Calculated properties

We ran PBEsol on HSE06 geometries on Sr on Zr's site next to Ta on Zr's site in monoclinic ZrO2 (space group P21/c) (charge 0, spin 1/2, about C1 symmetry, nucleus: Zr with 7 O at 2.04 to 2.24 Å, 3.13 Å from the atom with the most spin) (remark: this charge is never the stable one; the isotropic part is numerically unsure by about 3 MHz; the isotropic part lacks core polarization) and found that its ⁹¹Zr isotropic hyperfine coupling constant is 4.43 MHz.

When the band of the bend of SiH bonded to two Cl and Si (the higher in wavenumber of 2 such; one mode per cell) at the reacting site after the step SiH2Cl2(g) → SiHCl2* + H* (at the two atoms of one dimer (bare Si and bare Si)) on 2×1 reconstruction of clean Si0.25Ge0.75(001) (2.5 nm² cell) is calculated with r²SCAN+rVV10 (remark: not checked against measurements; the product may have lower forms), the IIR per cell (E ⊥ surface) is 0.1 km/mol.

We ran r²SCAN-D4/SMD//B3LYP-D4 on the aqueous oxidation of the Si-Si bond of SiH(SiH3)F-SiH3 (a cluster model of silicon) by H2O2 with HF (3 further explicit waters, etchant at 1 mol/L, its parts already together, multistep oxidation) (remark: this method missed its lab check; the change with temperature is unreliable) and found that its log10 of the reaction rate per bond in 1/s from the Eyring equation at 80 °C with the preassociated etchant complex at 1 M is 4.5.

We ran rev-vdW-DF2//r²SCAN+rVV10 on the reaction Hf* + pyridine(g) → Hf(py)* (py = pyridine) at a top Hf atom (originally bonded to 6 F) on amorphous HfOF2 (1.39 nm² cell) (remark: not checked against measurements; a state may be metastable; one site of one small amorphous model) and found that its energy change on ligand uptake is -1.22 eV.

We ran DFT-PBEsol on randomly placed Ru atoms on Ta sites in Ta2N (space group P-3m1) (3.0 per 100 lattice sites, or 5% of the Ta sites) and found that its DOS at EF is 0.41 states/(eV atom).

We ran a mean-field microkinetic model on rev-vdW-DF2 (worse than guessing on published processes) on Pt thermal ALD process Pt(CH2CHCH2)2/O2/H2 on Pt(111) (doses: 10 Pa for 2 s then 100 Pa for 10 s then 100 Pa for 10 s, with 5 s purges) (remark: this model missed its lab check; the precursor already loosens a ligand as it lands; the model has no sink for the precursor's carbon, so any that stays limits growth; the precursor may go on decomposing, so the real window may end far lower; the film may be impure; near this end, growth that counts as self-limited may still rise with the dose) and found that its ALD window lower temperature limit, 50–400 °C scan is 250 °C.

We ran HSE06//r²SCAN+rVV10 on the removal of one surface atom as NH3(g) on initially bare β-Si3N4(10-10) surface at an adsorbed H coverage of 6.0 nm⁻² (1.32 nm² cell) (remark: not checked against measurements; a rebuilt layer, which a real surface needn't reach; an upper bound) and found that its lowest removal energy found among the sites, with any ligands supplied by the surface is 4.91 eV.

We ran HISS on an Y–H defect pair (Y_Hf–H_i) in monoclinic HfO2 (space group P21/c, monoclinic) (net spin 0 μB at charge 0 and 1 μB at charge -1) (remark: one charge is never the lowest (negative U); this method missed its lab check) and found that its acceptor ionization energy (0/-) is 6.35 eV and its acceptor level (0/-) below Ec is 0.22 eV.

We ran r²SCAN with half a core hole on an O atom (neighbours Ga at 1.83 Å (which has 4 O), Zn at 1.98 Å (5 O), Zn at 2.02 Å (4 O), In at 2.24 Å (6 O); 2.24 Å from the defect) at an O vacancy (charge +2; the missing O was bonded to 2 Ga and 2 Zn; nearest metals Ga at 2.1 Å, Zn at 2.2 Å, Zn at 2.3 Å, Ga at 2.4 Å and In at 3.4 Å) in amorphous InGaZnO4 (cooled at 3 K/ps) (1 eV broadening, energy scale calibrated to ZnO's measured peak) (remark: not checked against measurements; a learned potential made the glass) and found that its O K-edge σ_abs at peak 1 of 2 is 1.08 Mb and its O K-edge XANES peak height (absolute cross section, 2nd of 2 peaks) is 0.89 Mb.

We ran DFT-PBEsol on a periodically ordered alloy containing 1 Sn_Ge per 16 Ge lattice sites in Ge (space group Fd-3m, cubic) (neutral Ge15Sn cell of symmetry F-43m, in shear on (111) along [11-2], other stresses relaxed) and found that its true stress in shear at 21% strain is 4.23 GPa, its true stress in shear at 24.5% strain is 4.24 GPa, its true stress in shear at 28% strain is 4.16 GPa and its true stress in shear at 31.5% strain is 4.05 GPa.

When a single S atom inserted into amorphous WSi2 (in one cell, at the highest saddle of the easiest endless path, with nearby atoms Si 2.17, W 2.36, W 2.37, Si 2.45, W 2.78 Å away, without zero-point energy) is calculated with DFT (r2SCAN) (remark: not checked against measurements; for H in metallic glasses such barriers are mostly above the measured ones; a learned potential made the glass), the per-atom permeation barrier with respect to gaseous triplet S2 is 2.78 eV.

When a C atom (in C5H9O2; bonded to H, O and 2 C) of reacted acetylacetone (enol) (turned into C5H9O2 (with H from the slab, on Si)) on α-cristobalite SiO2(101) with 4.9 Si-H sites per nm² (coverage 0.61 per nm²) is calculated with HSE06 ΔSCF on r²SCAN+rVV10 geometries (remark: its lab check passed, but had no case like this; other products may be lower), the BE(C 1s) relative to E_vac of the surface prior to adsorption (single-line experimental calibration) is 292.05 eV.

We ran DD-PBE0 on HSE06 geometries on a B–Li defect pair (BAl–LiAl) in w-AlN (charge 0, spin 1, about C1 symmetry, nucleus: Li with 4 N at 1.89 to 2.33 Å, part of the defect, 2.33 Å from the atom with the most spin) and found that its ⁷Li isotropic hyperfine coupling constant is -6.67 MHz, its anisotropic ⁷Li hyperfine constant b (A∥ = a + 2b) is -1.40 MHz, its nuclear quadrupole coupling constant of lithium-7 is 0.43 MHz and its spin density integrated over the atom's Voronoi cell is 0.060 electrons.

When the O atom (of those within 4 Å) whose 1s level changes most at an O vacancy (charge +2) in amorphous In-Ga-Zn-O (In:Ga:Zn = 1:3:2) is calculated with LAK with a full core hole on r²SCAN geometries (remark: such values missed their lab check; a learned potential made the glass; some sites include a lasting rearrangement of the glass), the spectral center of mass of the oxygen K-edge XAS within 528–548 eV, after 1 eV broadening and alignment to the measured ZnO peak, mean over the 3 oxygen sites whose bonded neighbors are 1 indium, 1 gallium and 1 zinc is 538.32 eV, the spectral center of mass of the oxygen K-edge XAS within 528–548 eV, after 1 eV broadening and alignment to the measured ZnO peak, mean over the 3 oxygen sites whose bonded neighbors are 1 indium, 1 gallium and 2 zinc is 538.40 eV, the O K-edge XAS onset shift vs. the same atom without the defect (mean of 33 sites) is -0.17 eV, the ΔE_onset (O K-edge XAS, same atom with defect minus without, min over 33 sites) is -1.45 eV, the displacement of the oxygen K-edge absorption threshold energy from the same atom's defect-free value, maximum over 33 sites is 0.75 eV and the 1σ spread in the O K-edge onset shift across 33 sites is 0.55 eV.

When CH3(ad) → CH2(ad) + H(ad) on CoAl(110) (Al/Co-terminated) with CH3 precoverage 7.7 nm⁻² (0.91 nm² cell) is calculated with harmonic transition-state theory on rev-vdW-DF2 (remark: this method missed its lab check on clean surfaces' barriers; the program warned about an electronic state), the log10(k1/s⁻¹), forward step, T = 200 °C is 8.8, the log10(k1/s⁻¹), forward step, T = 300 °C is 9.6 and the log10(k1/s⁻¹), forward step, T = 400 °C is 10.1.

We ran DFT (r2SCAN) on a single B atom inserted into amorphous Ta36Si14N50 (mean over cells, without zero-point energy) (remark: not checked against measurements; the glass itself settled at a saddle, which makes this unsure; for H in metallic glasses such barriers are mostly above the measured ones; a learned potential made the glass) and found that its effective permeation barrier per atom, relative to α-rhombohedral B is 2.35 eV.

We ran HSE06 on r²SCAN geometries on an In atom (with a share of the trapped electrons; neighbours O at 2.11, 2.17, 2.20 and 2.31 Å; nearest metal Ga at 2.64 Å; 1.86 Å from the defect) at an O vacancy with one H 2.9 Å away (charge -1; as H on metal; the missing O was bonded to 1 In, 1 Ga and 2 Zn; the metals nearest to the vacant site are Ga at 1.7 Å, In at 1.9 Å, Zn at 2.2 Å, Zn at 2.3 Å and In at 3.6 Å) in amorphous In-Ga-Zn-O (In:Ga:Zn = 3:2:1) (remark: such values missed their lab check, which had only other elements; a learned potential made the glass; it may ionize in a larger cell; metals trap two of the electrons, and in HSE06 such forms are almost never as stable as charge +1) and found that its indium-115 quadrupolar coupling C_Q is -220 MHz and its η (EFG) is 0.73.

We ran HSE06 ΔSCF on r²SCAN+rVV10 geometries on a Si atom (in Cl2HSi; bonded to H and 2 Cl, and to O of the surface) of reacted SiHCl3 (split into Cl2HSi (on O) and Cl (on Zn)) on hydroxylated wurtzite ZnO(0001) surface with 5.6 OH per nm² in bridge sites (coverage 0.92 per nm²) (remark: its lab check passed, but had no case like this; the slab has an unscreened polarization field; the slab's own field lowers the top's lines by roughly 0.2 eV against the substrate's; other products may be lower) and found that its BE(Si 2p3/2) relative to E_vac of the surface prior to adsorption (single-line experimental calibration) is 105.84 eV.

We ran DFT (r2SCAN) on Hf at the Cu(111)/α-quartz SiO2(0001) coincidence interface with O-terminated SiO2 (one solute atom per 0.66 nm², matched at 4:1 surface cells, rotated by 0°, SiO2 strained by 2.8% and 2.8%) (remark: not checked against measurements; an idealized interface, with no sites tried inside the SiO2; may depend strongly on the coverage) and found that its solute binding energy at the most stable site relative to a substitutional site in bulk Cu, negative if bound is -4.29 eV.

We ran DFT (r2SCAN) on (001) cleavage of Mo2C (space group Pbcn, orthorhombic) (ζ-Fe2N-type structure, axes a < c < b, a cut that shares one atomic plane's atoms between the two sides, with C outermost on both sides) (remark: this cut was chosen for its relaxed work, and a flat one may break fewer bonds) and found that its rigid-body separation energy E_sep at a crack opening of 1.4 Å is 5.493 J/m^2, its rigid-body separation energy E_sep at a crack opening of 1.9 Å is 6.545 J/m^2, its rigid-body separation energy E_sep at a crack opening of 2.6 Å is 7.141 J/m^2, its rigid-body separation energy E_sep at a crack opening of 3.6 Å is 7.377 J/m^2 and its unrelaxed cleavage energy at full separation is 7.442 J/m^2.

When the reaction Mo(PhMe)2* + O* → Mo(cyclo[C(CH2)CHCHCHCHCH])(PhMe)* + OH* on Mo(110) precovered with 9.1 O per nm² (1.75 nm² cell) is calculated with optB88-vdW//rev-vdW-DF2 (remark: the same calculation in rev-vdW-DF2 missed its lab check on clean surfaces' barriers; the barrier may be too high, as the path starts above the reactants' lowest state; it binds differently on the clean surface; the clean surface's cell may differ in width), the change in transition-state energy from the clean surface, with both energies relative to the gas is 1.35 eV.

When cubic SrTiO3 (Pm-3m) with Hf/(Hf+Ti) = 3.7% (6.2×10²⁰ cm⁻³) (periodic array of neutral dopants, at the undoped r2SCAN lattice, no spin-orbit coupling) is calculated with DFT (r2SCAN) (remark: not checked against measurements; forms that distort the whole host were lower), the VBM energy of the doped crystal relative to the pristine VBM, after alignment at the host cores is -0.015 eV, the unfolded spectral weight of the valence band maximum is 100 %, the Hf character of the VBM is 0.0 %, the dopant-induced CB edge shift (host-core reference) is 0.020 eV, the retained spectral weight at the conduction band minimum (CBM) is 89 % and the projection of the CBM state onto Hf is 0.3 %.

We ran r²SCAN with half a core hole on an O atom (of a hydroxyl; neighbours Ga at 1.90 Å (which has 4 O), Zn at 2.14 Å (4 O), Zn at 2.33 Å (4 O); H at 0.989 Å; 0.99 Å from the defect) at interstitial H (charge +1; as a hydroxyl; nearest metals Ga at 2.4 Å, Ga at 2.6 Å, Zn at 2.6 Å, Zn at 2.6 Å and Zn at 2.6 Å) in amorphous Ga-Zn oxide (Ga:Zn = 1:1) (1 eV broadening, energy scale calibrated to ZnO's measured peak) (remark: such values missed their lab check; a learned potential made the glass; includes a lasting rearrangement of the glass) and found that its E_onset (O K-edge, σ = 0.25 Mb) is 533.66 eV, its center of gravity of the O K-edge absorption from 528 to 548 eV is 540.21 eV and its oxygen K-shell absorption peak energy Ep (only peak) is 539.3 eV.

We ran hybrid DFT (HSE06) on a Mg–vacancy defect pair (MgGa–VGa) in beta-Ga2O3 (on the Ga site with 4 O neighbours at a mean 1.84 Å and the Ga site with 6 O neighbours at a mean 2.00 Å, net spin 2 μB at charge -2 and 1 μB at charge -3, in a metastable form at charge -3) (remark: the pair isn't bound at some charges; its two charges lie on unlike sites; from an extrapolated curve; such barriers missed their lab check, and real ones can be far lower) and found that its classical electron capture barrier at charge -2 from the configuration coordinate diagram is 0.02 eV.